{"formula": "Ge7Si", "sg": "R3m", "case": "As substituting for Ge (site 2 of 7), 14.3% As", "xc": "GFN1-xTB (tight binding)", "computed electronic gap between occupied and empty levels [eV]": 0.000}
{"formula": "ordered Sn0.2Ge0.7Si0.1", "sg": "Cm", "case": "neutral Ge vacancy (V_Ge) (site 6 of 7), 30-atom simulation cell", "xc": "DFT-PBE", "computed electronic gap between occupied and empty levels [eV]": 0.000}
{"formula": "Na6PBi", "sg": "P-6m2", "case": "neutral Na vacancy (V_Na) (3-fold site), 24-atom simulation cell", "xc": "DFT-PBEsol", "remark": "doubtful: the moment doesn't fit the electron count, so bands are partly filled on this k-mesh", "computed electronic gap between occupied and empty levels [eV]": 0.000}
{"formula": "Ga6NP2As3", "sg": "Cm", "case": "neutral P on the As site (P_As) (site 1 of 3), 36-atom simulation cell", "xc": "DFT-HSE06", "remark": "doubtful: the step to a band edge, which was taken from another method's bands, may not hold here", "computed electronic gap between occupied and empty levels [eV]": 0.188}